DFT results

orthorhombic Ti5MoMn6 (Immm, #71), (001) surface plane, 18.7 Å thick film
functional: r2SCAN
remark: doubtful
work function: 4.47 eV

AuAgIn, (001) film, about 9 Å thick, with Ni for the outermost Au
functional: mBEEF
work function: 4.47 eV

tetragonal MgLaIrGe2 (I-4m2, #119), (100) surface plane, 6.2 Å thick film
functional: PBEsol
work function: 3.70 eV

Ag5Al3 (R3m), (11-20) surface, 7.3 Å film
functional: r2SCAN
work function: 4.27 eV

orthorhombic chromium tetraboride (Pnnm, #58), (001) surface plane, 4.2 Å thick film
functional: r2SCAN+rVV10
work function: 4.90 eV

orthorhombic HfCoSi2 (Cmcm, #63), (100) surface plane, 9.3 Å thick film
functional: GAM
work function: 4.33 eV

CrIr2, (001) film, about 8 Å thick ({0001} on the underlying hexagonal axes), with Au for the outermost Ir
functional: PBEsol
remark: doubtful
work function: 5.26 eV

tetragonal YSc2ZrSb2 (I4mm, #107), (100) surface plane, 4.2 Å thick film
functional: HSE12s
work function: 3.43 eV

rhombohedral Fe7Pt6 (R-3m, #166), (10-11) surface plane, 12.2 Å thick film
functional: BEEF-vdW
work function: 5.04 eV

hexagonal Pd6Cu2Ge (P-62m, #189), (10-10) surface plane, 12.5 Å thick film
functional: PBEsol
work function: 4.92 eV

hexagonal Rh3Cu (P-6m2, #187), (11-20) surface plane, 4.0 Å thick film
functional: r2SCAN
work function: 4.26 eV

NbWTe4 (Cm), sheet, 1 layer
functional: LDA
work function: 5.25 eV

monoclinic Pd3AgTe (P21/m, #11), (010) surface plane, 9.4 Å thick film
functional: r2SCAN
work function: 4.62 eV

MgLaNi2P2 (P-3m1), (11-20) surface, 4.0 Å film
functional: N12
work function: 3.21 eV

Mg2Zr2Zn, (001) film, about 10 Å thick (on the ordered crystal's own axes), with Cd for the outermost Mg
functional: r2SCAN
work function: 3.54 eV

monoclinic FeCr2Se4 (C2/m, #12), (010) surface plane, 5.4 Å thick film
functional: PBEsol
remark: doubtful
work function: 4.97 eV

YRhZn, (10-10) film, about 12 Å thick (on the ordered crystal's own axes), with Pd for the outermost Rh
functional: optB88-vdW
work function: 3.39 eV

trigonal Ag5Al (P-3m1, #164), (11-20) surface plane, 8.7 Å thick film
functional: PBEsol
work function: 4.36 eV

hexagonal CoNi3 (P-6m2, #187), (11-20) surface plane, 3.7 Å thick film
functional: r2SCAN
work function: 4.27 eV

monoclinic Hf4S (P2/c, #13), (001) surface plane, 11.4 Å thick film
functional: r2SCAN+rVV10
work function: 3.31 eV

Ta5Rh4Pt (P4/mmm), (110) surface, 8.0 Å film
functional: r2SCAN
work function: 4.55 eV

SbSeO, Pb(Sb) in a sheet, substituted fraction x = 1/10
functional: mBEEF
remark: doubtful
work function: 5.10 eV

Sc6Zr2Ag, (10-10) surface slab, ~15 Å thick, indexed on the ordered crystal's axes, outermost Sc replaced by Hf
functional: PBEsol
work function: 3.86 eV

BaPtPdAl2 (Cmme), (110) surface, 8.9 Å film
functional: r2SCAN+SOC
work function: 3.25 eV

Nb2Ni2GeSi (Pmc21), (010) surface, 14.2 Å film
functional: OFR2
work function: 4.08 eV

orthorhombic Ti3GaO (Cmcm, #63), (110) surface plane, 8.9 Å thick film
functional: r2SCAN
work function: 3.61 eV

rhombohedral IrPt3Sb8 (R-3, #148), (0001) surface plane, 3.7 Å thick film
functional: PBEsol
work function: 4.54 eV

monoclinic GeSbTe3 (P21/m, #11), free-standing 2D crystal, 1 layer thick
functional: r2SCAN+rVV10
work function: 4.95 eV

orthorhombic CaNiGa2 (Cmcm, #63), (110) surface plane, 11.2 Å thick film
functional: r2SCAN+SOC
work function: 4.52 eV

cubic ScPdNiGa (F-43m, #216), (110) surface plane, 8.7 Å thick film
functional: HSE06
work function: 3.89 eV

TaMo (C2/m), (100) surface, 11.9 Å film
functional: PBEsol
work function: 4.04 eV

hexagonal NbRuGe (P-6m2, #187), (11-20) surface plane, 8.5 Å thick film
functional: HSE06
work function: 4.41 eV